Computed values

crystal & symmetry & system & theory & remark & result \\
\hline
α-alumina & R-3c, #167 & nearest-neighbor H$_{\mathrm{i}}$–Cl$_{\mathrm{O}}$ pair, charge +2, atom: Al with 5 O at 1.81 to 2.02 Å and 1 Cl at 2.13 Å, 2.1 Å from the defect & HSE06 ΔSCF on r2SCAN geometries & such values missed their lab check, which had only other elements & core-level Al 2p binding-energy shift (relative to the perfect crystal) 0.65 eV \\
amorphous HfO2 between Ti3AlC(001) electrodes & - & Al atom (bonded to 8 Ti at 2.65 to 2.92 Å and 1 Hf at 3.13 Å; in the electrode's outer plane) in a stack & PBEsol ΔSCF on r2SCAN geometries & atoms' shifts narrowly missed their lab check; one small model of the interface; the stack's own moments are left out; the frozen core made Al's shifts 12% off in test molecules & core-level Al 2p binding-energy shift (relative to the mean line inside the electrode) -0.31 eV; initial-state part of the Al 2p shift (relative to the mean line inside the electrode) -0.18 eV; final-state (screening) part of the Al 2p shift (relative to the mean line inside the electrode) -0.13 eV \\
Al2O3 on GaN(0001) & - & Al atom (bonded to 4 O at 1.86 to 2.05 Å; 1.7 Å from the defect's centre; 4.1 Å into the amorphous Al2O3 from the interface at the Ga face (0001) of GaN) at an O vacancy (charge 0; 3.6 Å into the amorphous Al2O3 from the interface at the Ga face (0001) of GaN) in a stack & r2SCAN ΔSCF on HSE06 geometries & atoms' shifts narrowly missed their lab check; one small model of the interface; the glass has partly ordered; the frozen core made Al's shifts 12% off in test molecules & core-level Al 2p binding-energy shift (relative to the same atom without the defect) -1.01 eV \\
non-crystalline Al$_{2}$O$_{3}$ layer over a non-crystalline SiO$_{2}$ underlayer & - & Al atom (bonded to 1 H at 1.62 Å and 3 O at 1.73 to 1.82 Å; bonded to the added H; 4.6 Å into the amorphous Al2O3 from the interface) at interstitial H (charge -1; 5.4 Å into the amorphous Al2O3 from the interface) in a stack & r2SCAN ΔSCF on HSE06 geometries & atoms' shifts narrowly missed their lab check; one small model of the interface; includes a wider rearrangement of the stack; atoms move off their sites; the frozen core made Al's shifts 12% off in test molecules & core-level Al 2p binding-energy shift (relative to the same atom without the defect) -1.25 eV \\
sandwich of non-crystalline Al$_{2}$O$_{3}$ between TaN(001) slabs (oxygen content raised by 4.8 atoms per nm²) & - & added Al atom (bonded to 1 O at 1.76 Å and 3 N at 1.83 to 2.00 Å; 0.3 Å outside the electrode's outer plane) at Al on Ta's site (0.3 Å outside the electrode's outer plane) in a stack & r2SCAN ΔSCF & atoms' shifts narrowly missed their lab check; one small model of the interface; the stack has a lower, rebuilt form; the shift's zero is unsure by a few tenths of an eV; the frozen core made Al's shifts 12% off in test molecules & core-level Al 2p binding-energy shift (relative to the mean line 3 to 5.5 Å from the metal in the amorphous Al2O3 without the defect) -1.03 eV \\
zinc-blende AlAs & F-43m & vacancy of Al, charge -3, atom: Al with 4 As at 2.40 to 2.49 Å, 3.9 Å from the defect & PBEsol ΔSCF on r2SCAN geometries & such values missed their lab check, which had only other elements & core-level Al 2p binding-energy shift (relative to the perfect crystal) -1.00 eV \\
rhombohedral lanthanum aluminate & - & Mg$_{\mathrm{Al}}$, charge -1, atom: Al with 6 O at 1.84 to 1.92 Å, 3.8 Å from the defect & HSE06 ΔSCF on r2SCAN geometries & such values missed their lab check, which had only other elements & core-level Al 2p binding-energy shift (relative to the perfect crystal) -0.26 eV \\
Al$_{2}$O$_{3}$ layer on the (0001) surface of Al$_{0.25}$Ga$_{0.75}$N & - & Al atom (bonded to 4 O at 1.74 to 1.83 Å; 3.4 Å from the defect's centre; 1.9 Å into the amorphous Al2O3 from the interface at the N face (000-1) of Al0.25Ga0.75N) at an O vacancy (charge +2; 2.9 Å into the amorphous Al2O3 from the interface at the N face (000-1) of Al0.25Ga0.75N) in a stack & PBEsol ΔSCF on HSE06 geometries & atoms' shifts narrowly missed their lab check; one small model of the interface; the glass has partly ordered; includes a wider rearrangement of the stack; atoms move off their sites; the frozen core made Al's shifts 12% off in test molecules; includes this model's interface dipole & core-level Al 2p binding-energy shift (relative to the mean line inside the Al0.25Ga0.75N without the defect) 2.68 eV; initial-state part of the Al 2p shift (relative to the mean line inside the Al0.25Ga0.75N without the defect) 2.04 eV; final-state (screening) part of the Al 2p shift (relative to the mean line inside the Al0.25Ga0.75N without the defect) 0.64 eV \\